First-principles data

We ran optB86b-vdW on PbSe (Cmcm) and found that its net spin moment is 0.00 μ_B/atom. We ran band alignment in G0W0 (on r²SCAN's bands) on Ba₆Ga₂TeO₁₂(001) surface (Fmmm, #69) and found that its G0W0 ionization potential of the most stable surface is 4.51 eV and its E_vac − E_CBM (G_0W_0) is 0.04 eV. We ran r²SCAN+rVV10 on Ag₂MgSiSe₄(001) surface (I4̄2m, #121) (remark: may be polar) and found that its surface energy σ is 1.14 J/m². When CaTi₂O₅ (P2₁, #4) is calculated with HSE06, the calculated bandgap energy is 3.16 eV.